{"compound": "cubic BeY₃PS₄", "space_group": "P-43m", "system": "-4.5% biaxial strain in the (001) plane, other dimensions held", "method": "PW91", "theoretical lowest direct bandgap [eV]": 1.535}
{"compound": "CuPt-ordered InGaSb₂", "space_group": "R3m", "system": "+2% uniaxial strain along [11-20], other dimensions held", "method": "PET-OMat-S (machine-learned potential)", "energy relative to the unstrained structure [meV/atom]": 2.874, "uniaxial stress (tension positive) [GPa]": 1.331}
{"compound": "orthorhombic Ta₃TiC₄", "space_group": "Cmmm", "method": "LAK", "volume per atom [Å3/atom]": 11.1}
{"compound": "rhombohedral potassium metaniobate", "system": "at 2 GPa", "method": "DFT (PBEsol)", "lowest zone-centre optic mode frequency (negative when imaginary) [cm⁻¹]": 178.6, "mean clamped-ion dielectric constant": 5.666, "static refractive index n(0) averaged over directions": 2.380, "refractive index difference n_e − n_o": -0.074, "experimental value": "KNbO3 (Amm2) at ambient pressure: electronic permittivity = 4.69, refractive index = 2.2 (single crystal, at 633 nm); KNbO3 (orthorhombic, Amm2) at ambient pressure: size of the birefringence = 0.1323 (single crystal, at 1064 nm)"}
{"compound": "triclinic Y₂Ga₂AlInN₆", "space_group": "P1", "method": "HSE06@PBE", "theoretical band gap [eV]": 3.21}
{"compound": "HfTi2IrSi4", "space_group": "Pm", "method": "DFT (PBEsol)", "DOS within ~0.2 eV of E_F [states/eV per atom]": 0.498}
{"compound": "orthorhombic SiGe", "space_group": "Pmc2₁", "method": "MACE-MPA-0 (machine-learned potential)", "G_Hill [GPa]": 44.60, "Young's modulus E in the Hill approximation [GPa]": 112.4}
{"compound": "AlBAs₂", "system": "sheet", "method": "HSE06@PBE", "theoretical lowest direct bandgap [eV]": 2.200}